{"compound": "O in an interstitial site at the commensurate IrAl(110)/TaN(0001) interface, TaN in the WC-type structure with Ta termination", "system": "minimum-energy interstitial site, 1 solute atom/1.14 nm², supercell matching 9:16 surface cells, rotation θ = 5.9°, ε(TaN) = -0.4%, -4.2%", "method": "DFT-r2SCAN", "remark": "not checked against measurements; an idealized interface, with no sites tried inside the TaN", "energy of the segregated solute minus that of the solute at an interstitial site in bulk IrAl [eV]": -3.63}
{"compound": "interstitial O at the metastable form of the coincidence interface of IrAl(110) with O-terminated α-quartz SiO2(0001)", "system": "minimum-energy interstitial site, 1 solute atom/1.27 nm², supercell matching 10:6 surface cells, rotation θ = 0°, ε(SiO2) = 1.4%, -0.6%", "method": "DFT-r2SCAN", "remark": "not checked against measurements; an idealized interface, with no sites tried inside the SiO2; the partner has distorted; the clean interface may be only metastable; the host has moments that may be an artifact", "energy of the segregated solute minus that of the solute at an interstitial site in bulk IrAl [eV]": -3.97}